Simulation summary

Calculations on low-temperature monoclinic BiPO4 with DFT-r2SCAN yield an elastic modulus (E) of 127 GPa.